DFT results

monoclinic Mn(OH)Br (C2/m, no. 12) was studied in HSE06, where its calculated smallest valence-to-conduction band separation at the same k-point equals 4.38 eV. orthorhombic Rb2FeGeF6 (Immm, no. 71) was studied in r2SCAN+U, where its calculated smallest valence-to-conduction band separation at the same k-point equals 3.33 eV. trigonal AlWReO8 (P3m1, no. 156) was studied in HSE06, where its calculated smallest valence-to-conduction band separation at the same k-point equals 4.62 eV, its bandgap calculated with spin–orbit coupling (SOC) equals 4.52 eV and its calculated min. direct gap (incl. SOC) equals 4.57 eV. rhombohedral Li7AmO6 (R3, no. 146) was studied in HSE06, where its calculated smallest valence-to-conduction band separation at the same k-point equals 2.98 eV. Ba3CuOs2O9 (C2/m) was studied in HSE06, where its calculated smallest valence-to-conduction band separation at the same k-point equals 1.69 eV. Within r2SCAN+rVV10, triclinic C16H12FNO5S (P-1, no. 2) is found to have a calculated smallest valence-to-conduction band separation at the same k-point of 3.67 eV. Within HSE06, orthorhombic Rb5LaO4 (Pmmn, no. 59) is found to have a calculated smallest valence-to-conduction band separation at the same k-point of 2.80 eV and a bandgap calculated with spin–orbit coupling (SOC) of 2.79 eV. NH4Fe(SO4)2 (R3) was studied in r2SCAN+U+rVV10, where its calculated smallest valence-to-conduction band separation at the same k-point equals 2.63 eV.